Computed values

Sn2Ir [Fm-3m, No. 225], Sn-site W, 1 in 16 by HSE03 → DOS within ~0.4 eV of E_F 0.305 states/eV per atom
MoNbZrN3 [P-3m1, No. 164], Mo-site Ti, 1 in 8 by HSE06 → DOS within ~0.4 eV of E_F 0.307 states/eV per atom
Fe3CrNb2 [P6_3/mmc, No. 194], Nb-site Sc, 1 in 12 by r²SCAN (remark: doubtful) → DOS within ~0.4 eV of E_F 0.951 states/eV per atom, DOS spin polarization near E_F 0.00 %, total magnetic moment per cell 32.34 μB, maximum atom-resolved spin moment 2.499 μB
Pt5SSe8Te [P3m1, No. 156] by rev-vdW-DF2 → DOS within ~0.4 eV of E_F 0.319 states/eV per atom
Ta2ZrHfSe8, neutral Se-site vacancy (next to 1 Ta and 2 Zr) in a sheet, 36-atom cell by r²SCAN → DOS within ~0.4 eV of E_F 0.292 states/eV per atom
GaCrTaC [P-6m2, No. 187], neutral Cr-site vacancy, 32-atom cell by r2SCAN+rVV10 → DOS within ~0.4 eV of E_F 0.399 states/eV per atom, DOS spin polarization near E_F 23.37 %, total magnetic moment per cell 11.17 μB, maximum atom-resolved spin moment 1.937 μB
hcp cobalt, Cr on a lattice site, 1 in 36 by r²SCAN (remark: doubtful) → DOS within ~0.4 eV of E_F 0.808 states/eV per atom, DOS spin polarization near E_F -65.28 %, total magnetic moment per cell 55.6 μB, maximum atom-resolved spin moment 2.940 μB
CuBa2PoO6 [Fm-3m, No. 225], neutral Cu antisite on the Po site, 40-atom cell by r²SCAN → DOS within ~0.4 eV of E_F 0.372 states/eV per atom
Y6SiTe3Se2 [C2/m, No. 12] by LDA → DOS within ~0.4 eV of E_F 0.413 states/eV per atom
Mn3Ge [Pm-3n, No. 223] by TM → DOS within ~0.4 eV of E_F 1.294 states/eV per atom, DOS spin polarization near E_F 47.58 %, maximum atom-resolved spin moment 1.379 μB; vs experiment: Mn3Ge (D0_19, P63/mmc): ordered moment 2.4 μB (for Mn, 77 K, composition Mn3.4Ge)
Al3FeSc12 [P4/mmm, No. 123], neutral Fe antisite on the Sc site (site 2 of 5), 32-atom cell by r²SCAN (remark: doubtful) → DOS within ~0.4 eV of E_F 1.001 states/eV per atom, DOS spin polarization near E_F 30.37 %, total magnetic moment per cell 2.007 μB
IrMgSrGe2 [I-4m2, No. 119], neutral Ge self-interstitial, 25-atom cell by MS1 → DOS within ~0.4 eV of E_F 0.437 states/eV per atom
MoW2SnS8 [Pmm2, No. 25], W-site In (site 1 of 2), 1 in 4 by r2SCAN+D3(BJ)-ATM → DOS within ~0.4 eV of E_F 0.381 states/eV per atom
Pd4Te5S3 [P3m1, No. 156], neutral Pd-site vacancy (site 4 of 4), 36-atom cell by SCAN+rVV10 → DOS within ~0.4 eV of E_F 0.461 states/eV per atom
Ta9VMo6 [P4mm], middle pair by LDA → DOS within ~0.4 eV of E_F 0.917 states/eV per atom
AlCuTi [P-6m2, No. 187], neutral Cu antisite on the Al site, 36-atom cell by GGA-PBEsol → DOS within ~0.4 eV of E_F 0.810 states/eV per atom
Pd4Yb3 [R-3, No. 148], neutral Pd-site vacancy (site 1 of 3), 28-atom cell by SCAN+rVV10 → DOS within ~0.4 eV of E_F 0.367 states/eV per atom
ZrHf4C4N [R3m, No. 160], neutral N self-interstitial, 40-atom cell by SOGGA → DOS within ~0.4 eV of E_F 0.155 states/eV per atom
B2 RuTi, Ru-site Al, 1 in 16 by r2SCAN+SOC → DOS within ~0.4 eV of E_F 0.307 states/eV per atom
NbTi5C3N3 [P3m1, No. 156], neutral N-site vacancy (site 2 of 3), 48-atom cell by HSE06 → DOS within ~0.4 eV of E_F 0.261 states/eV per atom
TaHfSe2Te2 [P-1, No. 2], neutral Te-site vacancy (next to 1 Hf and 2 Ta), 24-atom cell by r²SCAN → DOS within ~0.4 eV of E_F 0.387 states/eV per atom
Al3Pt2SrBa [Cm, No. 8] by LDA → DOS within ~0.4 eV of E_F 0.510 states/eV per atom
Sb3Te2 [R-3m, No. 166], Te-site P, 1 in 26 by GGA-PBEsol → DOS within ~0.4 eV of E_F 0.513 states/eV per atom
Ga3Nb4Ta [C2/c, No. 15], neutral Nb-site vacancy, 32-atom cell by r²SCAN → DOS within ~0.4 eV of E_F 0.605 states/eV per atom